DFT results

We ran HISS on interstitial H in amorphous In-Ga oxide (In:Ga = 3:1) (Fermi level at the conduction band minimum, against ½H2) (remark: a learned potential made the glass; not checked against measurements; some of its traps are shallow in r2SCAN, and may ionise in a larger cell) and found that its standard deviation of the formation energy over sites, charge state -1 is 0.52 eV and its standard deviation of E_form across sites for q = -1 (only the hydride included at q = -1) is 0.41 eV.
We ran HSE06 ΔSCF on r2SCAN+rVV10 geometries on an F atom (bonded to W; F-W 1.86 Å) of intact adsorbed WF6 on OH-terminated m-HfO2(-111) (terminal OH: 2.3 nm⁻², bridging OH: 2.3 nm⁻²) (adsorbed at a surface density of 0.76 × 10¹⁴ per cm²) (remark: its lab check passed, but had no case like this) and found that its F 1s BE (vs. E_vac of the adsorbate-free surface, one-point calibration to experiment) is 690.02 eV.
When the reaction PS2(g) → PS(g) + S(g) is calculated with ωB97M-V//ωB97X-D3(BJ) (remark: not checked against measurements), the dissociation energy at 0 K is 3.14 eV.
When the F⁻-assisted Si–O hydrolysis step in the aqueous etching of SiO2 (modeled by the Si(OH)F2-OSiH3 cluster) (microsolvated by 3 extra waters, 1 mol/L etchant, associative route) is calculated with LC-ωPBE-D3(BJ)/SMD//B3LYP-D4 (remark: this method missed its lab check; the change with temperature is unreliable), the per-bond log10 TST rate (rate in s⁻¹) for 1 M etchant at T = 80 °C is 4.2.
We ran HISS on oxygen vacancy with 2 incorporated hydrogen atoms near the interface of amorphous Al2O3 on amorphous InGaZnO4 (at a depth of 0.2 Å in amorphous InGaZnO4 from interface 1) (remark: one site in one model; not checked against measurements) and found that its binding energy of 2 H relative to free atoms (positive = bound), with the Fermi level at the conduction band minimum of amorphous InGaZnO4 is 4.96 eV.
When a substitutional Li impurity at the Ga site (Li_Ga) in wurtzite gallium mononitride (P63mc) (charge +1, spin 3/2, about Cs symmetry, nucleus: Ga with 4 N at 1.92 to 1.95 Å, 1.95 Å from the atom with the most spin, mean of 4 alike) is calculated with DD-PBE0 on HSE06 geometries (remark: a lower, rearranged state exists; the ground state is unsure), the ⁶⁹Ga quadrupole coupling constant is 12.7 MHz and the Voronoi atomic spin population ρ is -0.005 electrons.
We ran ωB97X-D3(BJ) on gaseous 2-C5F8⁺ (doublet, cation of: octafluoro-2-pentyne) and found that its zero-point energy is 1.390 eV.
When the initial uptake of HfCl4 after the inhibitor (dimethylamino)trimethylsilane (100 Pa; a layer with a one-molecule gap in each cell wherever it stays) on bare Cu(111) surface relative to amorphous Al2O3 with 7.2 OH nm⁻² (at 10 Pa precursor) is calculated with transition-state theory on optB88-vdW//r2SCAN+rVV10 (no better than guessing on published processes) (remark: r2SCAN+rVV10 missed its lab check on sticking probabilities; first steps on ideal surfaces, not a film's selectivity; one patch of a glass that a learned potential made; the limits are for a further step that takes 1 s or no time; the slab has a lower form; this approach missed its lab check on selectivity), the lower bound on log10 of the ratio of uptake rates, Cu(111) to Al2O3, at 150 °C is -8.1 and the upper bound of log_10(r_Cu(111)/r_Al2O3), r = uptake rate, at 150 °C is 0.0.
When solid Ga(C3H9As)Cl3 (C3H9As has SMILES C[As](C)C) (molecular crystal, space group P21/m, 2 formula units per primitive cell) is calculated with rev-vdW-DF2, the crystal density is 2.105 g cm⁻³, the unit-cell length along the unique axis is 10.109 Å and the lowest non-acoustic phonon frequency at the Gamma point is 36 cm^-1.
We ran scalar-relativistic r2SCAN on the Na–Re pair (neutral atoms, isolated) (zero of energy at infinitely separated atoms, lowest electronic state obtained) (remark: not checked against measurements; lacks spin-orbit coupling, which matters here) and found that its interaction energy ΔE_int at 0.9 Å is 148.5 eV, its interaction energy ΔE_int at 1 Å is 96.42 eV, its interaction energy ΔE_int at 1.1 Å is 63.03 eV, its interaction energy ΔE_int at 1.2 Å is 41.75 eV, its interaction energy ΔE_int at 1.3 Å is 27.90 eV and its interaction energy ΔE_int at 1.4 Å is 18.76 eV.
When the reaction Al(N(CH3)2)(hfac)* → Al(hfac)* + N(CH3)2* on Al-terminated θ-CuAl2(001) (hfac: hexafluoroacetylacetonate) is calculated with rev-vdW-DF2 (remark: this method puts whole depositions too far uphill), the reaction energy with each species adsorbed separately is 0.92 eV.
We ran optB88-vdW//rev-vdW-DF2 on the surface reaction Ti(NH2)I_ads → Ti(NH)I_ads + H_ads on TiN(100), N/Ti termination (remark: the same calculation in rev-vdW-DF2 missed its lab check; the barrier may be too low, as DFT didn't follow the whole path) and found that its forward barrier E_a,fwd, referenced to the adsorbed reactant is 0.81 eV.
We ran ωB97M-V/SMD//B3LYP-D4 on the breaking of the Ga-N bond in a cluster model of GaN, Ga(OH)2(H2O)-NHGa(OH)2(H2O), on reaction with HBr in the aqueous phase (microsolvated by 3 additional H2O, c(preassociated etchant) = 1 mol/L, entering ligand first adds to the metal center) (remark: this method missed its lab check; includes the metal's uptake of water; the metal may hold too few waters; forms with a further bridge, which can be much lower, were left out) and found that its electronic energy of the reactant complex relative to the isolated reactants is -96.3 kJ mol⁻¹, its ΔE_elec of TS1 (Ga-Br formation) vs. separated reactants is -88.7 kJ mol⁻¹, its electronic energy of the pre-cleavage intermediate bearing a new non-water ligand on the metal, referenced to the free reactants is -112.4 kJ mol⁻¹, its TS2 electronic energy (Ga-N bond breaks, vs. free reactants) is -52.7 kJ mol⁻¹ and its electronic energy of the exit-channel complex relative to the separated-reactant asymptote is -125.0 kJ mol⁻¹.
We ran transition-state theory on CCSD(T)//PBE0-D3(BJ) on the gas-phase reaction La(NMe2)3 + NH3 → La(NH2)(NMe2)2 + HNMe2 (remark: not checked against measurements; the saddle lies below the separated products; the reactants first form a complex; the barrier from the reactants' complex may be much higher) and found that its lg(k′/s⁻¹) at 200 °C and 100 Pa coreactant partial pressure, pseudo-first-order is 6.5, its lg(k′/s⁻¹) at 300 °C and 100 Pa coreactant partial pressure, pseudo-first-order is 5.9 and its lg(k′/s⁻¹) at 400 °C and 100 Pa coreactant partial pressure, pseudo-first-order is 5.4.
We ran PBEsol ΔSCF on r2SCAN+rVV10 geometries on a Cl atom (bonded to Zr; Cl-Zr 2.34 Å; one of 2 alike) of intact adsorbed ZrCl4 on amorphous SiO2 with 4.1 Si-CH3 per nm² (coverage 0.69 per nm²) (remark: not checked against measurements; one small patch, and a learned potential made the glass; at best metastable, as a reacted form is lower) and found that its ΔE_B(Cl 2p3/2) relative to Zr-bonded Cl in ZrCl4 gas is -2.36 eV.
We ran r²SCAN on an O atom (bonded to 3 In and 1 Ga; 3.37 Å from the defect) at an O vacancy holding one H (charge -1; as H on metal; the missing O was bonded to 2 In and 1 Zn; nearest metals In at 1.4 Å, In at 2.4 Å, Zn at 2.6 Å, Ga at 3.1 Å and In at 3.7 Å) in InGaZnO4 (amorphous, low density, 4.75 g/cm³) (remark: such values missed their lab check; a learned potential made the glass; metals trap two of the electrons, and in HSE06 such forms are almost never as stable as charge +1) and found that its electric quadrupole coupling constant C_Q of the O-17 nucleus is 2.49 MHz and its EFG tensor asymmetry is 0.43.
We ran LC-ωPBE-D3(BJ)/SMD//B3LYP-D4 on the aqueous cleavage of the In-P bond of InCl2(H2O)-PH2 (a cluster model of InP) by HCl (3 further explicit waters, etchant at 1 mol/L, its parts already together, a path on which the metal first binds the new group) (remark: this method missed its lab check; includes the metal's uptake of water; the metal may hold too few waters) and found that its ΔG of the reactant complex vs. separated reactants (25 °C) is 15.7 kJ mol⁻¹, its ΔG_TS1 relative to the sum of the isolated reactants (In–Cl bond making, T = 25 °C) is 25.7 kJ mol⁻¹, its Gibbs free energy of the first intermediate (bond intact, new non-water ligand on the metal) relative to the separated reactants at 25 °C is -18.3 kJ mol⁻¹, its Gibbs free energy change from the isolated reactants to the second transition state (hydrogen transfer) at 25 °C is 16.8 kJ mol⁻¹, its Gibbs energy of the 2nd intermediate with respect to the infinitely separated reactants at 25 °C (bond retained, new group other than water coordinated to the metal) is -38.8 kJ mol⁻¹ and its Gibbs free energy change from the isolated reactants to transition state 3 (indium–phosphorus bond scission) at 25 °C is -18.1 kJ mol⁻¹.
When the gas-phase dissociative electron attachment e⁻ + ZrCl4(SMe2) → ZrCl4⁻ + Me2S is calculated with r2SCAN-D4//ωB97X-D3(BJ) (remark: not checked against measurements), the 0 K thermochemical limit for the reaction is -0.77 eV.
We ran r2SCAN+rVV10 on wurtzite ZnO with Mg on 33.3% of the cation sites ((0001) film at +2% biaxial strain, one quasi-random Zn32Mg16O48 cell) (remark: this method missed its lab check) and found that its high-frequency dielectric constant perpendicular to the c axis is 3.69 and its ε∞ (E ∥ c) is 3.73.
When monoclinic P21/c HfO2 with 6.25% cation-site Cr doping and 1.56% of O sites vacant for charge compensation (zero stress, one Hf30Cr2O63 special quasirandom structure (SQS)) is calculated with r²SCAN (remark: not checked against measurements), the minimum pseudocubic lattice parameter is 5.110 Å, the intermediate pseudocubic lattice parameter is 5.151 Å and the longest edge of the pseudocubic cell is 5.303 Å.
When three-step thermal ALD of Ir on the Ir(111) surface with sequential IrCl(CO)3, HI and H2 exposures (doses: 10 Pa for 2 s then 100 Pa for 10 s then 100 Pa for 10 s, with 5 s purges) is calculated with a mean-field microkinetic model on optB88-vdW//rev-vdW-DF2 (worse than guessing on published processes) (remark: this model missed its lab check; the model has no sink for the precursor's carbon, so any that stays limits growth; self-limited growth), the net per-cycle Ir growth at 100 °C is 0.75 atoms/nm² and the net per-cycle Ir growth at 200 °C is 10 atoms/nm².
When an isolated pair of neutral P and As atoms (lowest electronic state found, relative to the separate atoms) is calculated with scalar-relativistic LDA (remark: not checked against measurements), the interaction energy ΔE_int at 1.8 Å is -4.954 eV and the interaction energy ΔE_int at 2 Å is -5.700 eV.
We ran HSE06 on Hf on Li's site in ferroelectric LiNbO3 (R3c) and found that its ZPL for capture of a valence-band hole (initial charge state +2) is 4.32 eV, its Franck-Condon shift d_FC for capture of a hole by a center of charge +2 is 0.58 eV, its mean phonon energy ħω for hole capture at q = +2 is 88 meV, its lower-bound estimate of the Huang–Rhys parameter S for hole trapping in charge state +2 is 6.6, its classical barrier ΔE_b for non-radiative hole capture in the +2 charge state is 6.08 eV and its peak photon energy emitted if hole capture by the +2 charge state is radiative is 3.75 eV.
When an Ar interstitial (Ar_i) in 4H-carborundum is calculated with HSE06 (remark: the carriers may be the host's own; a lower state may be missing; a charge may not be stable; the host's gap may be too narrow; this method missed its lab check), the trap level E_t − E_v (2+/+) is 1.38 eV, the trap depth E_c − E_t (2+/+) is 1.76 eV, the trap level E_t − E_v (+/0) is 1.57 eV and the trap depth E_c − E_t (+/0) is 1.57 eV.